DFT results

HSEsol gives cubic GeV4S8 (remark: the magnetic order is undecided) a largest local moment of 1.64 Bohr magnetons and a J_s of 0.00 T. In the lab, GeV4S8 (F-43m) shows an ordered moment of 0.5 μB (for V, neutron diffraction).

r2SCANh predicts that Ca2FeIrO6 in P21/c, no. 14 (remark: the magnetic order is undecided) has a largest local moment of 3.91 Bohr magnetons and a J_s of 0.00 T.

r2SCAN meta-GGA gives rhodium(IV) oxide in P42/mnm, no. 136 (remark: the magnetic order is undecided) a largest local moment of 0.32 Bohr magnetons, a J_s of 0.26 T, an abs((N_↑ − N_↓)/(N_↑ + N_↓)) at E_F of 21 % and an energy of the lowest non-ferromagnetic order relative to the ferromagnetic state of 0.0 meV per magnetic atom.

r2SCAN meta-GGA gives V5Ge3B in P63/mcm, no. 193 a largest local moment of 0.69 Bohr magnetons, a J_s of 0.00 T, an abs((N_↑ − N_↓)/(N_↑ + N_↓)) at E_F of 0.00 % and an energy of the lowest non-ferromagnetic order relative to the ferromagnetic state of -4 meV per magnetic atom.

r2SCAN meta-GGA predicts that Gd3BiO3 in C2/m, no. 12 has a largest local moment of 6.86 Bohr magnetons, a J_s of 0.00 T and an energy of the lowest non-ferromagnetic order relative to the ferromagnetic state of -9 meV per magnetic atom.

r2SCAN meta-GGA gives Er6MnBi2 in P-62m, no. 189 (remark: 4f moments left out) a largest local moment of 3.65 Bohr magnetons, a J_s of 0.05 T, an abs((N_↑ − N_↓)/(N_↑ + N_↓)) at E_F of 14 % and an energy of the lowest non-ferromagnetic order relative to the ferromagnetic state of 59 meV per magnetic atom.

r2SCAN meta-GGA predicts that Na4(O2)3 in R3c, no. 161 (remark: the magnetic order is undecided) has a largest local moment of 0.26 Bohr magnetons, a J_s of 0.20 T and an energy of the lowest non-ferromagnetic order relative to the ferromagnetic state of 3 meV per magnetic atom.

r2SCAN meta-GGA gives K2Na2Gd4Nb2O13 in C2/c (remark: the magnetic order is undecided) a largest local moment of 6.87 Bohr magnetons, a J_s of 0.00 T and an energy of the lowest non-ferromagnetic order relative to the ferromagnetic state of -2 meV per magnetic atom.

r2SCAN meta-GGA gives V2RuB2 in P4/mbm, no. 127 (remark: the magnetic order is undecided) a largest local moment of 0.25 Bohr magnetons, a J_s of 0.16 T, an abs((N_↑ − N_↓)/(N_↑ + N_↓)) at E_F of 5 % and an energy of the lowest non-ferromagnetic order relative to the ferromagnetic state of 1 meV per magnetic atom.

HSE06 hybrid DFT predicts that PbCrO(BO3) in Pnma, no. 62 has a largest local moment of 2.41 Bohr magnetons, a J_s of 0.00 T and an energy of the lowest non-ferromagnetic order relative to the ferromagnetic state of -3 meV per magnetic atom.

r2SCAN+U gives Mg3NiO4 in Pm-3m, no. 221 a largest local moment of 1.65 Bohr magnetons, a J_s of 0.00 T and an energy of the lowest non-ferromagnetic order relative to the ferromagnetic state of -138.3 meV per magnetic atom.

r2SCAN+U gives BaDy2NiO5 in Pnma (remark: 4f moments left out) a largest local moment of 1.61 Bohr magnetons, a J_s of 0.00 T and an energy of the lowest non-ferromagnetic order relative to the ferromagnetic state of -2 meV per magnetic atom.